{"compound": "BiSn₂Te₂", "space_group": "R3̄m, No. 166", "method": "r²SCAN", "crystal density [g/cm3]": 7.34, "formation energy ΔE_cp relative to the most competing phases [meV per atom]": 191, "E_coh per atom [eV/atom]": 2.69, "density of states at the Fermi energy [per eV per atom]": 0.63}
{"compound": "BaYInTe₃", "space_group": "Imm2, No. 44", "method": "PBE", "crystal density [g/cm3]": 5.35, "formation energy ΔE_cp relative to the most competing phases [meV per atom]": 59, "E_coh per atom [eV/atom]": 3.83}
{"compound": "Ra2Pd2Tl", "space_group": "Immm", "method": "r²SCAN", "crystal density [g/cm3]": 9.49, "E_coh per atom [eV/atom]": 3.09, "density of states at the Fermi energy [per eV per atom]": 0.662}
{"compound": "ScTiTaO₆", "space_group": "P4₂nm, No. 102", "method": "r²SCAN", "crystal density [g/cm3]": 6.02, "E_coh per atom [eV/atom]": 7.15}
{"compound": "Lu₂Ni₂I", "space_group": "P6₃/mmc, No. 194", "method": "r2SCAN+rVV10", "crystal density [g/cm3]": 9.10, "formation energy ΔE_cp relative to the most competing phases [meV per atom]": 76, "E_coh per atom [eV/atom]": 4.76, "density of states at the Fermi energy [per eV per atom]": 0.70}
{"compound": "BaAl₂Ge₂", "space_group": "I4/mmm, No. 139", "method": "r2SCAN+rVV10", "crystal density [g/cm3]": 4.77, "E_coh per atom [eV/atom]": 4.06, "density of states at the Fermi energy [per eV per atom]": 0.185}
{"compound": "LaThBeSi₃", "space_group": "Pmm2, No. 25", "method": "r2SCAN+rVV10", "crystal density [g/cm3]": 6.40, "formation energy ΔE_cp relative to the most competing phases [meV per atom]": 35, "E_coh per atom [eV/atom]": 5.50, "density of states at the Fermi energy [per eV per atom]": 0.45}
{"compound": "AgCrSe₂", "space_group": "R3̄m, No. 166", "method": "r²SCAN", "crystal density [g/cm3]": 6.64, "E_coh per atom [eV/atom]": 3.40}
{"compound": "ordered SnTe₀.₅Se₀.₅", "space_group": "P2₁/m, No. 11", "method": "r2SCAN+rVV10", "crystal density [g/cm3]": 6.16, "formation energy ΔE_cp relative to the most competing phases [meV per atom]": 30, "E_coh per atom [eV/atom]": 3.36}
{"compound": "hexagonal MoP", "experiment": "density 7.34 g/cm³", "method": "r²SCAN", "crystal density [g/cm3]": 7.31, "E_coh per atom [eV/atom]": 5.22, "density of states at the Fermi energy [per eV per atom]": 0.369}
{"compound": "Rh₃PbSn₂", "space_group": "P6̄2m, No. 189", "method": "r²SCAN", "crystal density [g/cm3]": 10.47, "formation energy ΔE_cp relative to the most competing phases [meV per atom]": -29, "E_coh per atom [eV/atom]": 4.68, "density of states at the Fermi energy [per eV per atom]": 0.26}
{"compound": "KNaC6Cl", "space_group": "R3m", "system": "no spin", "method": "r2SCAN+rVV10", "crystal density [g/cm3]": 2.16, "E_coh per atom [eV/atom]": 6.01, "density of states at the Fermi energy [per eV per atom]": 0.22}